Calculated properties

Ag2 Al2 Be3 Te8 Zn1 [P-4] | derived from a search for surface states (r2SCAN+rVV10) (remark: may differ on a face or cut of like energy) | share of the crystal's semilocal gap that the face keeps: 83 %
Be3 Se4 Zn1 [Pm] | derived from a search for surface states (r2SCAN+rVV10) (remark: may differ on a face or cut of like energy) | share of the crystal's semilocal gap that the face keeps: 88 %
InAlO3 [P63/mmc] | derived from a search for surface states (r2SCAN) | share of the crystal's semilocal gap that the face keeps: 61 %
Cd4Te3Se [Pmm2] | derived from a search for surface states (r2SCAN+rVV10) (remark: may differ on a face or cut of like energy) | share of the crystal's semilocal gap that the face keeps: 100 %